Calculated properties

Task: estimate the r2SCAN ΔSCF on r2SCAN+rVV10 geometries result for a C atom (in a molecule with no bond to the surface; bonded to 2 H, C and Si) of intact adsorbed Si(nPr)(OMe)3 on amorphous SiO2 with 4.1 Si-CH3 per nm² (coverage 0.69 per nm²) (remark: its lab check passed, but had no case like this; one small patch, and a learned potential made the glass).
Answer: core-level C 1s binding energy (from the vacuum level of the adsorbate-free surface, calibrated to one measured line) 289.04 eV

Q: What does RPBE ΔSCF on r2SCAN+rVV10 geometries give for a C atom (in C8H8O2Ru; bonded to H, 2 C and Ru; one of 4 alike) of reacted tricarbonyl(1,3-cyclohexadiene)ruthenium (split into C8H8O2Ru (on Ru) and CO (on Ru)) on bare Ru(0001) slab (surface concentration Γ = 0.99 nm⁻²) (remark: its lab check passed, but had no case like this; other products may be lower; a charge-transfer final state, so the main line may lie higher)?
A: The core-level C 1s binding energy (from the Fermi level, calibrated to one measured line) is 284.03 eV.

Q: What does r2SCAN ΔSCF on r2SCAN+rVV10 geometries give for a C atom (in CH4AlO; bonded to 3 H and Al) of the adsorbed product of the step O-AlMe2* + H2O → O-AlMe(OH)* + CH4 (earlier: AlMe3 monomer binds at O-H and loses Me as CH4) on hydroxylated (0001) surface of α-Al2O3 with a bridging OH density of 15.3 nm⁻² (surface concentration Γ = 0.73 nm⁻²) (remark: its lab check passed, but had no case like this; the product may have lower forms)?
A: The core-level C 1s binding energy (from the vacuum level of the adsorbate-free surface, calibrated to one measured line) is 287.34 eV.

Task: estimate the r2SCAN ΔSCF on r2SCAN+rVV10 geometries result for a C atom (bonded to 3 H and Si; one of 3 alike) of intact adsorbed SiMe3(OMe) on p(2×2)-O/Ir(111) (0.25 ML, fcc hollow) (surface concentration Γ = 0.98 nm⁻²) (remark: its lab check passed, but had no case like this; a bond of the surface opens; the hole is probably overscreened in this small cell).
Answer: core-level C 1s binding energy (from the Fermi level, calibrated to one measured line) 284.39 eV

Q: What does PBEsol ΔSCF on r2SCAN+rVV10 geometries give for a C atom (in C2H6Al; bonded to 3 H and Al) of the adsorbed product of the step AlMe3 → AlMe2* + Me* on bare Mo(110) slab (surface concentration Γ = 0.89 nm⁻²) (remark: its lab check passed, but had no case like this; the product may have lower forms)?
A: The core-level C 1s binding energy (from the Fermi level, calibrated to one measured line) is 283.41 eV.